ordered Zr<sub>0.5</sub>Ti<sub>0.5</sub>Zn<sub>2</sub>Al<sub>5</sub> (P-1, no. 2)
functional: r2SCAN+SOC
remark: doubtful: it includes the strain energy of another functional's geometry
formation enthalpy: -0.17 eV per atom

Pb2Cd2Sn4Te3S5 (Cm)
functional: PET-OMat-S (machine-learned potential)
formation enthalpy: -0.40 eV per atom

Hf3CoPt2Ge3 (Amm2)
functional: SevenNet-l3i5 (machine-learned potential)
formation enthalpy: -0.82 eV per atom

Bi1 Fr1 Zn1 (P-6m2, no. 187)
functional: optPBE-vdW
remark: doubtful: it includes the strain energy of another functional's geometry
formation enthalpy: -0.30 eV per atom